formula	space group	system	method	remark	result
InGaZnO4 (amorphous, 6.9 surface OH per nm²)	-	surface Zn atom (bonded to 4 O; 2.5 Å below the adsorbate-free surface's top heavy atom; one of 2 alike) beside the adsorbed product of the step O-InCl2* + H2O → O-InCl(OH)* + HCl (earlier: InCl3 monomer binds at O-H and loses Cl as HCl), coverage 0.86 per nm²	PBEsol ΔSCF on r2SCAN+rVV10 geometries	its lab check passed, but had no case like this; one small patch, and a learned potential made the glass; the surface is metastable, as it has a lower form; the product may have lower forms	zinc 2p3/2 core-electron binding energy shift (ΔCEBE) from the same level in the substrate -0.12 eV
reactant complex (RC) for the ligand-exchange reaction RhCl3 + GeH4 → RhHCl2 + GeH3Cl in the gas phase	-	singlet	PBE0-D3(BJ)//ωB97X-D3(BJ)	not checked against measurements; a ground state's spin is unsure	H − H(separated reactants) at 298 K -62.8 kJ/mol
one tungsten atom incorporated substitutionally on the titanium sublattice 4.2 Å beneath the C49-TiSi2(021) surface terminated by silicon	-	axes a < c < b	rev-vdW-DF2	the real surface would probably be partly covered by its own adatoms	Δz of W from the topmost clean-surface atoms (positive outward) -4.21 Å; W displacement from the ideal lattice site 0.06 Å; distance from the tungsten atom to its nearest silicon neighbor 2.58 Å; AIM atomic charge q_W 0.18 e; maximal displacement magnitude among host atoms 0.11 Å
the aqueous conversion of [Ce(CH4N2O)(H2O)7]³⁺ (dodecahedral, doublet, ligand bound by 1 carbonyl O) to [Ce(CH4N2O)(H2O)8]³⁺ (capped square antiprismatic, doublet, ligand bound by 1 carbonyl O)	-	balanced by liquid water; ligand, in any protonation state: urea	LC-ωPBE-D3(BJ)/SMD//B3LYP-D4 with no outer waters	not checked against measurements	standard ΔG at 25 °C 5.2 kJ/mol
aluminum nitride (AlN)	-	Sc–N defect pair (Sc(Al)–N(i)), charge -3, atom: Al with 5 N at 1.92 to 2.04 Å, 1.9 Å from the defect	HSE06 ΔSCF on r2SCAN geometries	such values missed their lab check, which had only other elements	Al 2p core-level binding energy shift from the defect-free crystal -1.87 eV
elementary step TaCl5* → TaCl4* + Cl* on the Al-terminated (110) surface of Al3Ta at a preadsorbed Al coverage of 17.2 nm⁻²	-	1.4 nm² cell	optB88-vdW//rev-vdW-DF2	the same calculation in rev-vdW-DF2 missed its lab check on clean surfaces' barriers; an adsorbed state may be short-lived; no saddle was found on the path	energy of the highest point on the proposed path relative to the adsorbed reactant 0.13 eV
H-terminated Ge(100)-(2×1), one H per dimer atom, after substituting F for 6.3 H per nm²	-	removal of one surface atom as GeF(g), 1.28 nm² cell	r2SCAN+rVV10	not checked against measurements; an upper bound	ΔE_rem (minimum over sites found, any ligands supplied by the surface) 4.34 eV
reaction Ir(EtCp)(cod)* → Ir(cyclo[CCH2CH2CHCHCH2CH2CH])(EtCp)* + H* on Ir(211)	-	cod: 1,5-cyclooctadiene	harmonic transition-state theory on optB88-vdW//rev-vdW-DF2	the same calculation in rev-vdW-DF2 missed its lab check on barriers; an adsorbate's ring lies on the surface, and has nearly left its metal	lg(k_fwd/s⁻¹) at 200 °C 11.4; lg(k_fwd/s⁻¹) at 300 °C 11.8; lg(k_fwd/s⁻¹) at 400 °C 12.1; lg(k_rev/s⁻¹) at 300 °C, site-normalised, unit coverages -2.5
theta-alumina	#12	F–F defect pair (F(O)–F(O)), charge +1, spin 1/2, on the O site with 3 Al at a mean 1.83 Å and the O site with 3 Al at a mean 1.79 Å, about C1 symmetry, nucleus: O with 4 Al at 1.79 to 2.00 Å, 3.27 Å from the atom with the most spin	r2SCAN on HSE06 geometries	this charge is never the stable one; in a test radical the isotropic part was over 25% off the all-electron value	¹⁷O Fermi contact term -49.4 MHz; anisotropic ¹⁷O hyperfine coupling constant b (A∥ = a + 2b) -5.51 MHz
4H-silicon carbide	#186	S replacing C neighboring vanadium replacing Si, 4H polytype, charge +2, spin 1/2, on the quasi-cubic site of C and the quasi-cubic site of Si, about Cs symmetry, nucleus: S with 3 Si at 2.19 to 2.20 Å and 1 V at 2.38 Å, part of the defect, 2.38 Å from the atom with the most spin	r2SCAN on HSE06 geometries	the isotropic part lacks core polarization	isotropic component of the sulfur-33 hyperfine interaction -7.49 MHz; ³³S anisotropic hf interaction constant b (A_parallel = a_iso + 2b) -0.36 MHz
SiI3OCH3 adsorbed on Si-terminated NbSi2(10-12) precovered with 11.7 O per nm²	-	1.53 nm² cell	RPBE//rev-vdW-DF2	the same calculation in rev-vdW-DF2 missed its lab check on clean surfaces; the surface itself rearranges; the layer has a lower arrangement that the search missed; may include a further rebuilding of the surface; it binds differently on the clean surface	change in adsorbate binding energy from the clean surface (positive = weakened, negative = strengthened) 0.01 eV
amorphous In-Ga-Zn oxide (In:Ga:Zn = 10:1:1)	-	O atom (bonded to 2 In and 2 Zn; 2.45 Å from the defect) at an O vacancy holding one H (charge -1; as H on metal; the missing O was bonded to 4 In; nearest metals In at 2.0 Å, In at 2.0 Å, In at 2.5 Å, In at 2.5 Å and Zn at 3.4 Å)	r2SCAN meta-GGA	such values missed their lab check; a learned potential made the glass; it may ionize in a larger cell; metals trap two of the electrons, and in HSE06 such forms are almost never as stable as charge +1	NQCC C_Q for ¹⁷O -2.16 MHz; quadrupolar asymmetry 0.47
zinc oxide (ZnO)	-	P replacing O (P(O)), net spin 1 μB at charge 0 and 0 μB at charge -1	r2SCAN meta-GGA	such energies were too low in their lab check	E_opt (vertical), electron photoionization to the conduction band from charge -1 0.77 eV; E_em for hole capture at q = -1 (vertical, if radiative) 0.49 eV
SiHI2 + HBr abstraction channel of the gas-phase Br + SiH2I2 reaction	-	-	PBE0-D3(BJ)//ωB97X-D3(BJ)	-	ΔH_rxn at 298 K -13.3 kJ/mol
the aqueous oxidation of the Si-Si bond of SiH3-SiH3 (a cluster model of silicon) by H2O2	-	2 further explicit waters, etchant at 1 mol/L, multistep oxidation	DLPNO-CCSD(T)/CBS//B3LYP-D4 plus ωB97M-V/SMD solvation	this method missed its lab check	Δ‡G at 25 °C (greatest increase from the reactants or any preceding local minimum) 127.6 kJ/mol; log10 of the per-bond transition state theory rate in s⁻¹ at 25 °C in 1 M etchant -9.6
dissociation of adsorbed SiH4 into adsorbed SiH3 and H on Br-covered, Si-terminated tetragonal WSi2(112) (6.4 Br nm⁻²)	-	1.24 nm² cell	r2SCAN+rVV10//rev-vdW-DF2	the same calculation in rev-vdW-DF2 missed its lab check on clean surfaces' barriers; the layer has a lower arrangement that the search missed; the surface itself rearranges	E_TS − E(gas-phase reactant) 0.59 eV
tetragonal-phase (P4mm) PbTiO3(001) with NbO2-terminated SrNbO3(001) top and bottom contacts shorted together	-	17 cation planes thick, ending in PbO, cubic perovskite SrNbO3 strained to fit the film, started as one domain, polarity named as it started	HSE06 band edges on the r2SCAN+rVV10 line-up	this method missed its lab check; the film split into two opposed domains, so its polarization and field are only means; the relaxation didn't fully converge; sensitive to the k-mesh; sensitive to spin; carriers spilled into the film in r2SCAN+rVV10, so barriers and fields reflect a pinned band edge, not the interface; rough, as the potential in the film isn't linear	Φ_n (P pointing away from the interface) -0.03 eV; Φ_n (P pointing toward the interface) -0.21 eV; Φ_p (P pointing away from the interface) 2.80 eV; Schottky barrier for holes Φ_Bp (P toward the contact) 2.98 eV
As on In's site near the interface of HfO2 on In-terminated InAs(001)	-	3.5 Å into the InAs from interface 2, the lower cation-terminated (001) face of InAs against HfO2, at a site bonded to 4 As	r2SCAN meta-GGA	one site in one model; one charge is only metastable; the same calculation in HSE06 missed its lab check	Fermi level position above the InAs VBM where the stable charge state changes between +2 and +1 0.30 eV; Fermi level position above the InAs VBM where the stable charge state changes between +2 and 0 0.29 eV; Fermi level position above the InAs VBM where the stable charge state changes between +1 and 0 0.27 eV
In2O3 with an amorphous structure	-	O atom (bonded to 4 In; 3.30 Å from the defect) at an O vacancy holding one H (charge +1; as H on metal; the missing O was bonded to 4 In; nearest metals In at 2.0 Å, In at 2.4 Å, In at 2.5 Å, In at 2.6 Å and In at 3.4 Å)	HSE06 on r2SCAN geometries	such values missed their lab check; a learned potential made the glass	NQCC C_Q for ¹⁷O -1.49 MHz
one In atom on free-standing monolayer 1H-MoS2 with two S vacancies, one in each face and as close as they can be, at 4% biaxial tension	-	-	r2SCAN+rVV10	not checked against measurements; the saddle is unconfirmed; assumes that the spin changes freely	permeation barrier across the sheet, referenced to the landing site 1.57 eV
In-Zn-O in the amorphous phase (In:Zn at. ratio 5:1)	-	O atom (bonded to 2 In and 1 Zn at 1.93 to 2.14 Å), defect-free, quenched sample 3	LAK on r2SCAN geometries	such values missed their lab check; a learned potential made the glass	NQCC C_Q for ¹⁷O 4.26 MHz
(-111) surface of monoclinic HfO2, bare at first, after ligand exchange of 6.9 O per nm² at a ratio of 2 Br per O	-	1.31 nm² cell	HSE06//r2SCAN+rVV10	a rebuilt layer, which a real surface needn't reach	vacuum-referenced VBM of the slab's upper half -7.96 eV; local LUMO energy in the slab's upper half (vacuum level as zero) -4.37 eV
Ta(CH3)2(NH) on N-terminated ε-TaN(10-11)	-	-	rev-vdW-DF2	-	closest Ta(ads)–N(surf) contact 2.12 Å; shortest bond between an Ta atom of the adsorbate and an Ta atom of the surface 2.77 Å; closest C(ads)–Ta(surf) contact 2.45 Å; closest H(ads)–Ta(surf) contact 2.13 Å; closest N(ads)–Ta(surf) contact 2.16 Å; d_max(Ta-C) within the adsorbate 2.22 Å
tetragonal niobium trialuminide (NbAl3)	#139	Bi diffusion via vacancies, on Al's site, paired with a vacancy of Al	r2SCAN meta-GGA	-	m_Bi, lowest-energy state 0 μB; defect-induced volume change upon relaxation, lowest-energy state 6.9 Å3; minimum Bi-Al distance in the ground state 2.79 Å; minimum Bi-Nb distance in the ground state 2.86 Å
decomposition of surface-bound CH3C(CH2)(CH3)N to surface-bound CH3C(CH2)CH3 and N on Mo(110) with 23.2 coadsorbed B atoms per nm²	-	1.12 nm² cell	rev-vdW-DF2	-	C–N distance in the transition state, breaking bond 2.45 Å; modulus of the imaginary harmonic frequency of the transition structure on a rigid slab 96 cm-1; net charge on the adsorbate at the saddle point (Bader partitioning) -1.84 e; ZPE correction to the forward barrier -0.11 eV
cubic ruthenium (Ru)	#225	in tension along [221], other stresses relaxed	r2SCAN meta-GGA	-	dilatation at 1% applied strain in tension 0.6 %; dilatation at 2.5% applied strain in tension 1.4 %
β-Si3N4(0001) covered with NH2 (6.0 nm⁻²) and NH (6.0 nm⁻²)	-	band of the scissor of NH2 bonded to Hf and Si (3 modes per cell) at the reacting site after the step N-H* + HfBr4 → N-HfBr3* + HBr, 1.5 nm² cell	GGA-PBEsol	not checked against measurements; the product may have lower forms	integrated IR absorption intensity per cell, polarised along the surface normal 19 km/mol
the gas-phase oxidative addition IrCl(CO)3 + CH3CH2I → Ir(C2H5)ClI(CO)3	-	-	ωB97X-D3(BJ)	-	d(C–I) of the broken bond in the product 3.34 Å; BO_Mayer(C–I) of the broken bond in the product 0.05; length of the newly formed Ir–C bond in the product 2.13 Å; Mayer bond order between the newly bonded Ir and C atoms in the product 0.80; length of the newly formed Ir–I bond in the product 2.66 Å; Mayer bond order between the newly bonded Ir and I atoms in the product 0.76
elementary step AlH(CH3)2* → Al(CH3)2* + H* on the Al-terminated (100) surface of RuAl at a preadsorbed Al coverage of 14.9 nm⁻²	-	1.07 nm² cell	rev-vdW-DF2	this method missed its lab check on clean surfaces' barriers; the barrier may be too high, as the path starts above the reactants' lowest state; the layer is metastable	activation energy (E_a) relative to the adsorbed reactant state 0.34 eV; activation barrier for the back reaction starting from separately adsorbed products 0.21 eV; E_TS − E(gas-phase reactant) -1.12 eV; transition-state energy relative to that on the clean surface, both referenced to the gas phase -0.21 eV
Ni(CH3N(CH2)CH2CH2N(CH3)CH3) adsorbed on Al-terminated Ni2Al3(10-11)	-	-	rev-vdW-DF2	-	closest Ni(ads)–Al(surf) contact 2.35 Å; closest C(ads)–Al(surf) contact 2.05 Å; closest N(ads)–Al(surf) contact 2.17 Å; d_max(C-N) within the adsorbate 1.52 Å; C–C bond distance in the adsorbate 1.53 Å; intra-adsorbate Ni–N bond length 2.10 Å
amorphous In-Ga oxide (In:Ga = 1:5)	-	O atom (bonded to 1 In and 2 Ga; 2.48 Å from the defect) at an O vacancy holding one H (charge -1; as H on metal; the missing O was bonded to 1 In and 2 Ga; nearest metals Ga at 1.4 Å, Ga at 1.6 Å, In at 2.4 Å, Ga at 2.9 Å and Ga at 3.4 Å)	r2SCAN meta-GGA	such values missed their lab check; a learned potential made the glass; metals trap two of the electrons, and in HSE06 such forms are almost never as stable as charge +1	NQCC C_Q for ¹⁷O 4.77 MHz; quadrupolar asymmetry 0.61
amorphous In-Ga-Zn oxide (In:Ga:Zn = 2:3:1)	-	O atom (bonded to 1 In, 1 Ga and 1 Zn; 2.56 Å from the defect) at an O vacancy holding two H (charge 0; as two H on metals; the missing O was bonded to 2 In and 1 Ga; nearest metals Ga at 1.8 Å, In at 2.1 Å, In at 2.5 Å, Ga at 3.0 Å and Zn at 3.0 Å)	r2SCAN meta-GGA	such values missed their lab check; a learned potential made the glass	NQCC C_Q for ¹⁷O 5.52 MHz; quadrupolar asymmetry 0.47